## MoSeTe (#186), Bi atom occupying a Te lattice site, on 1 of 8 sublattice sites
rev-vdW-DF2 results
ΔE_sub: 1.32 eV

## K5BaSrSb3 (I-4m2)
PBE+D4 results
calculated Eg: 0.52 eV

## CsCNS (#62)
HSE06@PBE results
calculated Eg: 5.53 eV

## cobalt platinum silicide (CoPtSi2) (#31), Ag atom occupying a Pt lattice site, on 1 of 8 sublattice sites
r²SCAN results
electronic density of states near the Fermi level (within about 0.4 eV): 0.229 states/eV per atom

## intermetallic CoPt2Cu (#47), Pd atom occupying a Pt lattice site, 12.5% Pd substitution
PBEsol results
cell length a: 2.705 Å
unit-cell edge length b: 3.578 Å
unit-cell parameter c: 5.411 Å
average of the 12 shortest interatomic distances from the doping site: 2.649 Å
relative change in volume per atom: -0.251 %

## ZrPtS2Se2 (#6), sheet, 1L
r²SCAN+D3(BJ) results
harmonic mean of the directional hole effective masses: 0.691 m₀

## ZrHf5C2N4 (#12)
PBEsol results
formation enthalpy: -1.83 eV atom⁻¹

## Cd2Zn3S4Se (#8), As atom occupying a S lattice site (site 4 of 4), on 1 of 12 sublattice sites
PET-OMat-S+D3(BJ) (machine-learned potential) results
ΔE_sub: 2.33 eV

## WC-type NbN, (11-20) surface plane, film 4.4 angstroms in thickness
SevenNet-l3i5 (machine-learned potential) results
specific surface energy: 2.84 J m-2

## magnesium zinc sulfide (MgZn2S3) (#156), neutral S self-interstitial, 24-atom supercell, elemental reference states
LDA results
formation energy: 1.81 eV

## InAl3PAs3 (#6)
PBEsol results
cell length a: 6.633 Å
unit-cell edge length b: 4.038 Å
unit-cell parameter c: 6.999 Å

## rutile-type ZrO2 (P42/mnm), (001) surface, 6.5 Å film
LAK results
ionization potential: 6.83 eV

## Cd4Se2STe (Amm2)
PET-OMat-S (machine-learned potential) results
cell volume per atom: 30.5 Å³ per atom

## Sr2CuO2Br2 (I4/mmm), neutral Br vacancy, 35-atom cell
PBE+D3(BJ) results
mean outward relaxation of the nearest neighbours around the defect: 0.058 Å
maximum host-atom displacement: 0.089 Å

## NiAs-type SnCu (#194), (10-10) surface plane, film 3.6 angstroms in thickness
PBEsol results
remark: doubtful
electronic density of states near the Fermi level (within about 0.2 eV): 0.500 states/eV per atom

## Ca2NH (P-3m1), (11-20) surface, 5.3 Å film
PBE results
calculated Eg: 0.73 eV

## intermetallic AgCuAl3 (#156)
PET-OMat-S (machine-learned potential) results
elastic stiffness coefficient c44: 20.95 GPa
isotropic Poisson ratio (VRH): 0.390
longitudinal sound speed in the polycrystalline material: 4.792 km/s
shear sound speed (polycrystalline): 2.036 km/s
elastic Debye temperature θD: 268.8 K

## calcium zinc germanide (CaZn2Ge2) (#129), (100) surface plane, film 6.3 angstroms in thickness
PBEsol results
specific surface energy: 0.87 J m-2

## scandium indium aluminum nitride (Sc2InAl3N6) (#157), (10-10) surface plane, film 4.9 angstroms in thickness
PBEsol results
ionization potential: 4.36 eV

## beta-Si3N4, (0001) surface plane, film 5.8 angstroms in thickness
PBEsol results
specific surface energy: 2.81 J m-2
measured: Si3N4 (phase not stated): mean surface energy 1.8 J/m² (clean powder surface)

## Co4HfZrSiGe3 (#38)
MACE-MPA-0 (machine-learned potential) results
arithmetic mean of the Voigt and Reuss shear moduli: 73.66 GPa
Young's modulus (Voigt–Reuss–Hill average): 193.2 GPa
highest zone-center phonon frequency of the computed cell: 399.8 1/cm
enthalpy of mixing ΔH_mix from the Cmmm end members Co4HfZrSi4 and Co4HfZrGe4: 0.748 meV/atom
isotropic Poisson ratio (VRH): 0.311
longitudinal sound speed in the polycrystalline material: 5.556 km/s

## intermetallic NaPb (#123), (110) surface plane, film 4.8 angstroms in thickness
PBE+SOC results
remark: doubtful: it includes the strain energy of another functional's geometry
specific surface energy: 0.26 J m-2

## intermetallic Cu2InAl3 (#42), (110) surface plane, film 8.6 angstroms in thickness
PBEsol+D3(BJ) results
remark: doubtful
electronic density of states near the Fermi level (within about 0.2 eV): 0.359 states/eV per atom

## zirconium titanium carbide (Zr4TiC5) (#12), (100) surface plane, film 4.7 angstroms in thickness
PBE results
mean nearest-neighbour distance: 2.132 Å
extent of the slab's atomic coordinates along the surface normal: 3.349 Å
minimum interatomic distance: 2.069 Å

## GaAl2AsSb2 (Cm), neutral Sb vacancy, 30-atom cell
r²SCAN results
mean outward relaxation of the nearest neighbours around the defect: -0.226 Å
maximum host-atom displacement: 0.665 Å

## 3C-SiC (F-43m)
TPSS results
calculated largest eigenvalue gap in the neighborhood of the Fermi level: 1.478 eV
calculated ε(lowest unoccupied) − ε(highest occupied): 1.478 eV
measured: band gap 2.36 eV (3C, 298 K)

## 3R-MoSSe, Sb atom occupying a Se lattice site, 25% Sb substitution
PBE+D3(BJ) results
cell length a: 3.251 Å
unit-cell parameter c: 18.16 Å
average of the 3 shortest interatomic distances from the doping site: 2.745 Å
relative change in volume per atom: 0.413 %

## platinum palladium silicide (Pt3PdSi2) (#21), In atom occupying a Pd lattice site, on 1 of 4 sublattice sites
PET-OMat-S (machine-learned potential) results
ΔE_sub: 2.34 eV

## HfTiMo2O8 (P2)
PBEsol results
electronic density of states near the Fermi level (within about 0.4 eV): 0.445 states/eV per atom
near-EF spin polarization: 61.27 %
max. atomic spin moment ms: 1.463 μB

## intermetallic CoAl6 (#71), (001) surface plane, film 9.8 angstroms in thickness
PBE results
specific surface energy: 0.84 J m-2

## magnesium cadmium zinc oxide (MgCdZnO3) (#4), neutral Zn on the Cd site, 24-atom supercell, elemental reference states
revPBE results
remark: doubtful: it includes the strain energy of another functional's geometry
formation energy: -1.00 eV

## InGaP2 (Pmn21), (100) surface, 4.0 Å film
HSE06@PBE results
calculated Eg: 2.51 eV
measured: InGaP2 (phase not stated): band gap 1.83 eV (p-type layer in tandem cell)